- Ru$_{3}$Sn$_{7}$ [Im$\bar{3}$m], Fe substituting for Sn (Fe$_{Sn}$) (7-fold site), site fraction 1/28: r²SCAN+rVV10 (remark: doubtful: the moment doesn't fit the electron count, so bands are partly filled on this k-mesh) total magnetic moment per cell 3.75 μ_B, maximum site-projected spin moment 3.355 μ_B